Computed values

Calculations on YB₆ (space group Pm3̄m) with r²SCAN yield a reflectance at 555 nm of 15 %, a daylight transmittance at a film thickness of 10 nm of 79 %, a 555 nm reflectivity contrast between light polarizations of 0 points and a ratio of the second-largest to the largest principal plasma energy of 1.